Simulation summary

crystal & space group & system & theory & remark & result \\
\hline
CaP$_{4}$(010) surface & P2$_{1}$/c, #14 & 12.9 Å film & BLYP & - & electron affinity (EA) 3.36 eV \\
KCN$_{4}$HO$_{5}$ & Cc, #9 & neutral N monovacancy (VN) (site 3 of 4), 24-atom cell & HSE & doubtful & calculated widest band gap in the vicinity of the Fermi level 3.185 eV \\
La2SiO5 & P21/c & Br substituting for O (site 4 of 5), 1 in 40 & r2SCAN+D4 & - & total magnetic moment per cell 1 μ_B; highest spin moment of any atom 0.170 μ_B \\
Sr$_{6}$PtNi & P$\bar{3}$1c, #163 & Ir at the Pt position (IrPt), 1 in 4 & BEEF-vdW & - & DOS near E$_{F}$ (about ±0.4 eV) 0.669 states/eV per atom \\